First-principles data

1. GaSb<sub>3</sub>Se<sub>6</sub> (Cmc2<sub>1</sub>): r²SCAN+rVV10 avg. Bader charge (Ga) 1.07 e, avg. Bader charge (Sb) 1.03 e, avg. Bader charge (Se) -0.69 e
2. Ta<sub>8</sub>Nb<sub>21</sub> (I4/m): r2SCAN meta-GGA avg. Bader charge (Ta) -0.11 e, avg. Bader charge (Nb) 0.04 e
3. Cd<sub>3</sub>PCl<sub>3</sub> (Pnma): r²SCAN+rVV10 avg. Bader charge (Cd) 0.91 e, avg. Bader charge (P) -0.74 e, avg. Bader charge (Cl) -0.67 e
4. Ca<sub>2</sub>RuH<sub>6</sub> (Fm-3m): r2SCAN meta-GGA avg. Bader charge (Ca) 1.51 e, avg. Bader charge (Ru) -0.03 e, avg. Bader charge (H) -0.50 e
5. Ba<sub>3</sub>Ir<sub>4</sub>Sn<sub>16</sub> (I4/mmm): r2SCAN meta-GGA avg. Bader charge (Ba) 1.32 e, avg. Bader charge (Ir) -1.34 e, avg. Bader charge (Sn) 0.09 e
6. Pd<sub>2</sub>SbTe (P-6m2): r2SCAN meta-GGA avg. Bader charge (Pd) -0.26 e, avg. Bader charge (Sb) 0.50 e, avg. Bader charge (Te) 0.02 e
7. MnGa<sub>4</sub> (Im-3m): r2SCAN meta-GGA avg. Bader charge (Mn) 0.02 e, avg. Bader charge (Ga) -0.01 e
8. Sr2Al (I4/mmm): r2SCAN meta-GGA avg. Bader charge (Sr) 1.07 e, avg. Bader charge (Al) -2.13 e
9. LaPtAg (Cmcm): r2SCAN meta-GGA avg. Bader charge (La) 1.58 e, avg. Bader charge (Pt) -1.17 e, avg. Bader charge (Ag) -0.40 e
10. AgMgIn<sub>2</sub>Te<sub>4</sub> (Fmm2): r²SCAN+rVV10 avg. Bader charge (Ag) 0.17 e, avg. Bader charge (Mg) 1.60 e, avg. Bader charge (In) 0.73 e, avg. Bader charge (Te) -0.81 e
11. SrCd<sub>2</sub>Sb<sub>2</sub> (P-3m1): r²SCAN+rVV10 avg. Bader charge (Sr) 1.43 e, avg. Bader charge (Cd) 0.35 e, avg. Bader charge (Sb) -1.07 e
12. KSr<sub>2</sub>IO<sub>6</sub> (P2<sub>1</sub>/c): r2SCAN meta-GGA avg. Bader charge (K) 0.84 e, avg. Bader charge (Sr) 1.65 e, avg. Bader charge (I) 3.63 e, avg. Bader charge (O) -1.30 e
13. Cs<sub>2</sub>NaCl<sub>3</sub> (Cmcm): r²SCAN+rVV10 avg. Bader charge (Cs) 0.86 e, avg. Bader charge (Na) 0.87 e, avg. Bader charge (Cl) -0.86 e
14. Sc4MgRh3 (P4/mmm): r2SCAN meta-GGA avg. Bader charge (Sc) 1.47 e, avg. Bader charge (Mg) 1.27 e, avg. Bader charge (Rh) -2.39 e
15. Sr<sub>2</sub>PdAu<sub>4</sub>Sn<sub>3</sub> (P-4m2): r2SCAN meta-GGA avg. Bader charge (Sr) 1.46 e, avg. Bader charge (Pd) -0.34 e, avg. Bader charge (Au) -0.91 e, avg. Bader charge (Sn) 0.35 e
16. Ca<sub>11</sub>Si<sub>9</sub>As<sub>16</sub> (P1): r2SCAN meta-GGA avg. Bader charge (Ca) 1.45 e, avg. Bader charge (Si) 0.87 e, avg. Bader charge (As) -1.48 e
17. IrCu<sub>4</sub>Zn (Cmmm): r2SCAN meta-GGA avg. Bader charge (Ir) -0.75 e, avg. Bader charge (Cu) 0.07 e, avg. Bader charge (Zn) 0.47 e
18. Zr3PdC (Cmcm): r2SCAN meta-GGA avg. Bader charge (Zr) 1.43 e, avg. Bader charge (Pd) -2.04 e, avg. Bader charge (C) -2.25 e
19. RbGdO<sub>2</sub> (R-3m): r2SCAN meta-GGA avg. Bader charge (Rb) 0.80 e, avg. Bader charge (Gd) 2.08 e, avg. Bader charge (O) -1.44 e
20. ordered Rb<sub>1.5</sub>K<sub>0.5</sub>TlF<sub>3</sub> (C2/m): r2SCAN meta-GGA avg. Bader charge (Rb) 0.88 e, avg. Bader charge (K) 0.88 e, avg. Bader charge (Tl) 0.82 e, avg. Bader charge (F) -0.86 e
21. LaMgCu<sub>2</sub>Ge<sub>2</sub> (P-3m1): r2SCAN meta-GGA avg. Bader charge (La) 1.48 e, avg. Bader charge (Mg) 1.61 e, avg. Bader charge (Cu) -0.50 e, avg. Bader charge (Ge) -1.05 e
22. Y<sub>2</sub>AlSnC (P4/mmm): r2SCAN meta-GGA avg. Bader charge (Y) 1.63 e, avg. Bader charge (Al) 1.36 e, avg. Bader charge (Sn) -1.81 e, avg. Bader charge (C) -2.82 e
23. SnTaO3 (C2): r2SCAN meta-GGA avg. Bader charge (Sn) 0.78 e, avg. Bader charge (Ta) 2.99 e, avg. Bader charge (O) -1.26 e
24. La<sub>2</sub>Ni<sub>5</sub>Pt<sub>5</sub> (Pmmm): r2SCAN meta-GGA avg. Bader charge (La) 1.68 e, avg. Bader charge (Ni) 0.05 e, avg. Bader charge (Pt) -0.72 e
25. Ag5VS4F2 (Amm2): r2SCAN meta-GGA avg. Bader charge (Ag) 0.60 e, avg. Bader charge (V) 1.60 e, avg. Bader charge (S) -0.77 e, avg. Bader charge (F) -0.76 e
26. Hf<sub>6</sub>Zr<sub>2</sub>N (Fm-3m): r2SCAN meta-GGA avg. Bader charge (Hf) 0.29 e, avg. Bader charge (Zr) 0.17 e, avg. Bader charge (N) -2.08 e
27. C11H12O4 (Cc): r²SCAN+rVV10 avg. Bader charge (C) 0.30 e, avg. Bader charge (H) 0.11 e, avg. Bader charge (O) -1.16 e
28. C<sub>16</sub>H<sub>9</sub>NO<sub>6</sub> (Pc): r²SCAN+rVV10 avg. Bader charge (C) 0.25 e, avg. Bader charge (H) 0.16 e, avg. Bader charge (O) -0.96 e, avg. Bader charge (N) 0.36 e
29. VRhPt (Cmcm): r2SCAN meta-GGA avg. Bader charge (V) 1.25 e, avg. Bader charge (Rh) -0.39 e, avg. Bader charge (Pt) -0.86 e
30. Rb3LaF7 (Cm): r2SCAN meta-GGA avg. Bader charge (Rb) 0.91 e, avg. Bader charge (La) 2.33 e, avg. Bader charge (F) -0.72 e
31. Sr<sub>4</sub>Rh<sub>9</sub>Ga<sub>5</sub> (R-3m): r2SCAN meta-GGA avg. Bader charge (Sr) 1.33 e, avg. Bader charge (Rh) -0.77 e, avg. Bader charge (Ga) 0.33 e
32. CaBiF<sub>5</sub> (P2<sub>1</sub>/c): r2SCAN meta-GGA avg. Bader charge (Ca) 1.71 e, avg. Bader charge (Bi) 2.25 e, avg. Bader charge (F) -0.79 e